At the r2SCAN level, Na4Al3Si3O12I (P-43n) shows an elastic stiffness C11 of 93.3 GPa, an elastic stiffness C12 of 44.7 GPa and an elastic stiffness C44 of 36.0 GPa. At the r2SCAN level, indium(III) sulfide (R-3) shows an effective mass of electrons of 0.15 mₑ. According to r2SCAN, the calcium zinc rhodium oxide Ca2ZnRhO6 (P21/c) has a formation energy from the elements of -1.91 eV atom⁻¹. According to r2SCAN, MgCuZn (Imma) has a reflectance trough wavelength of 460 nm and a reflectance at the dip minimum of 61 %. At the r2SCAN level, the yttrium copper germanide Y2Cu2Ge3 (Cmcm) shows an elastic stiffness C44 of 65.2 GPa, an elastic stiffness C55 of 85.0 GPa and an elastic stiffness C66 of 63.9 GPa. According to r2SCAN, intermetallic Ca2MgCu3Ga4 (P-4m2) has an interband contribution to ε2 at 3 eV of 7.6 and an interband contribution to ε2 at 5 eV of 5.0. According to r2SCAN, the strontium calcium palladium arsenide SrCaPd5As2 (P4/mmm) has an interband contribution to ε2 at 3 eV of 8.5 and an interband contribution to ε2 at 5 eV of 4.6. At the r2SCAN level, the platinum copper silicide Pt5Cu2Si (Pbam) shows a resistivity × MFP, worst axis of 15.7 ×10⁻¹⁶ Ω m². At the r2SCAN level, the chromium titanium selenide CrTi2Se4 (C2/m) (remark: metallic, and in good metals electrons carry most of the heat) shows a B/G of 1.61, a longitudinal sound velocity of 4.73 km s⁻¹, a transverse elastic wave velocity vt of 2.76 km s⁻¹, an average sound velocity of 3.06 km s⁻¹, a Debye temperature of 334 K and a lower limit of lattice thermal conductivity of 0.77 W/(m·K). According to r2SCAN, Mo2Co3Ir3 (Pm) has a n(Mo 4d) per atom summed over filled states of 5.3, a DOS-weighted average of E − EF over occupied Mo 4d states of -3.49 eV, a n(Co 3d) per atom summed over filled states of 7.7, a DOS-weighted average of E − EF over occupied Co 3d states of -2.45 eV, a n(Ir 5d) per atom summed over filled states of 7.9 and a DOS-weighted average of E − EF over occupied Ir 5d states of -3.86 eV. According to r2SCAN, SrCaLa2Co (P4/mmm) has an interband contribution to ε2 at 3 eV of 8.0 and an interband contribution to ε2 at 5 eV of 2.9. At the r2SCAN level, intermetallic Ba5Al5Bi (P-6m2) shows a formation energy from the elements of -0.52 eV atom⁻¹. At the r2SCAN+rVV10 level, BiB4O6(OH)3 (P-1) shows a hole effective mass at 15° from [1−10] of 1.7 mₑ, a hole effective mass at 23° from [110] of 6.1 mₑ and a hole mass 5° off the ab-plane normal of 39 mₑ. According to r2SCAN+U shifted to the HSE06 gap, MnSeO4·H2O (C2/c) has a photon energy at which the direct absorption coefficient reaches 1 μm⁻¹ of 4.52 eV, a calculated E_onset − Eg of 0.67 eV, a photon energy at which the direct absorption coefficient reaches 10 μm⁻¹ of 5.11 eV, a linear absorption coefficient (direct transitions, 589 nm) of 0.00 per μm and a photovoltaic efficiency limit of a 0.5 μm film from direct optical transitions of 0.0 %. According to r2SCAN, Y2Hf4Al3N3 (C2/c) has a SOC-corrected cohesive energy of 6.00 eV atom⁻¹. At the r2SCAN level, Dy2MgGe2 (P4/mbm) shows a resistivity × MFP, worst axis of 47.1 ×10⁻¹⁶ Ω m². At the r2SCAN level, the niobium chromium phosphide NbCrP (Pnma) shows a shear modulus of elasticity of 133 GPa, a modulus of elasticity of 330 GPa, a Poisson ratio of 0.24, a D_calc of 7.14 g/cm³, a bulk modulus (K) of 213 GPa and a universal anisotropic index of 0.19. At the r2SCAN+rVV10 level, C10H12S4 (P-1) shows an electron effective mass mn* (density of states) of 5.6 mₑ, an effective density of states at the conduction band edge at 300 K of 3.4e+20 cm^-3, a gap to the next-higher conduction band of 0.67 eV, an effective mass (holes) of 1.7 mₑ, a hole density-of-states effective mass of 2.9 mₑ and a valence-band effective DOS at 300 K of 1.2e+20 cm^-3. According to r2SCAN, intermetallic LaPt2Al3 (C2/m) has a La 5d partial density of states at the Fermi level per eV per La atom of 0.70, a La 4f partial density of states at the Fermi level per eV per La atom of 0.085, a Pt 5d partial density of states at the Fermi level per eV per Pt atom of 0.20 and an Al 3p partial density of states at the Fermi level per eV per Al atom of 0.37. At the r2SCAN level, AgAlGe2O6 (C2/c) shows a n(Ge 4p) per atom summed over filled states of 1.0, a DOS-weighted average of E − E_VBM over occupied Ge 4p states of -5.57 eV, a n(O 2p) per atom summed over filled states of 5.1 and a DOS-weighted average of E − E_VBM over occupied O 2p states of -3.80 eV. According to r2SCAN+U, the potassium beryllium chromium fluoride KBe2CrF8 (R-3) has a Be quadrupolar coupling constant CQ (absolute value) of 0.558 MHz, a highest Be NQR frequency of 0.279 MHz, an EFG Vzz (Cr) of -0.59 ×10²¹ V/m², a η of the EFG at Cr of 0.00, a Cr quadrupolar coupling constant CQ (absolute value) of 2.15 MHz and a highest Cr NQR frequency of 1.08 MHz. At the r2SCAN level, Ni2ZnAl2 (P-3m1) shows a formation energy from the elements of -0.45 eV atom⁻¹. At the r2SCAN shifted to the HSE06 gap level, Li7SbO6 (R3) shows a refractive index in the long-wavelength limit of 1.70, an optical permittivity ε_opt of 2.89, a refractive index at a wavelength of 589 nm of 1.72, a Δn(λ → ∞) of 0.018, a birefringence value (Δn) at λ = 589 nm of 0.020 and a constringence of 50. At the r2SCAN+rVV10 level, Y5Sb4Se (Immm) shows a distance between the nearest yttrium and selenium atoms of 3.01 angstrom and a distance between the nearest yttrium and antimony atoms of 3.04 angstrom.